At the PET-OMat-S (machine-learned potential) level, ordered In0.5Ga0.5P (P3m1) (uniaxial strain ε = +3% along [11-20]) shows a strain energy of 5.998 meV per atom and a uniaxial tensile stress (negative in compression) of 2.680 GPa.
At the PET-OMat-S (machine-learned potential) level, RuCuAl4 (P4/nmm) (+1% biaxial strain in the (001) plane) shows a strain energy of 1.259 meV per atom and a mean in-plane stress σ∥ (positive = tensile) of 1.239 GPa.
According to DFT (LDA), Na2Bi2S3Se (Imm2) (uniaxial strain ε = -1.6% along [001]) has a strain energy of 1.763 meV per atom and a uniaxial tensile stress (negative in compression) of -1.559 GPa.
According to DFT-PBEsol, LaGaO3 (Imma) (+0.75% biaxial strain in the (010) plane) has a strain energy of 1.286 meV per atom and a mean in-plane stress σ∥ (positive = tensile) of 2.318 GPa.
At the MACE-MPA-0 (machine-learned potential) level, lutetium aluminum niobium oxide (Lu4AlNbO10) (Cc) (+4.5% equibiaxial strain in (001), other strain components zero) shows a strain energy of 33.01 meV per atom and a mean in-plane stress σ∥ (positive = tensile) of 6.780 GPa.
According to MACE-MPA-0 (machine-learned potential), HfTiSn2O8 (P3m1) (+0.5% uniaxial strain along [0001]) has a strain energy of 0.124 meV per atom and a uniaxial tensile stress (negative in compression) of 0.275 GPa.
At the PET-MAD-S 1.6+D3(BJ) (machine-learned potential) level, Ga3AlO6 (Cm) (+2% uniaxial strain along [010], other dimensions held) shows a strain energy of 4.337 meV per atom and a uniaxial tensile stress (negative in compression) of 6.789 GPa.
At the MACE-MPA-0 (machine-learned potential) level, indium chromium oxide (InCrO3) (R3c) (under biaxial strain of +1% in the (10-10) plane) shows a strain energy of 1.894 meV per atom and a mean in-plane stress σ∥ (positive = tensile) of 2.615 GPa.
According to PET-OMAD-S+D3(BJ) (machine-learned potential), WMoS3Te (P3m1) (under biaxial strain of +3% in the (0001) plane) has a strain energy of 25.32 meV per atom and a mean in-plane stress σ∥ (positive = tensile) of 6.982 GPa.
According to SevenNet-0 (machine-learned potential), InAl3P2As2 (Pm) (under biaxial strain of +1.6% in the (001) plane) has a strain energy of 4.895 meV per atom and a mean in-plane stress σ∥ (positive = tensile) of 2.062 GPa.
At the SevenNet-0 (machine-learned potential) level, scheelite hafnium germanate (uniaxial strain ε = +0.75% along [110]) shows a strain energy of 0.411 meV per atom and a uniaxial tensile stress (negative in compression) of 1.662 GPa.
At the PET-MAD-S 1.6 (machine-learned potential) level, Hf2S3O (P2_1) (under biaxial strain of -2.4% in the (100) plane) shows a strain energy of 10.63 meV per atom and a mean in-plane stress σ∥ (positive = tensile) of -3.841 GPa.